{"compound": "SrCuGe", "space_group": "P-6m2, No. 187", "method": "r²SCAN", "mass per unit volume [g cm⁻³]": 5.31, "energy above the convex hull of competing phases [meV atom⁻¹]": 21, "E_coh per atom [eV atom⁻¹]": 3.65, "DOS(EF) [per eV per atom]": 0.59}